DFT results

## an isolated pair of neutral Ca and Zr atoms, lowest electronic state found, spin-unrestricted
scalar-relativistic r²SCAN results
net number of unpaired spins at a separation of 2 Å: 4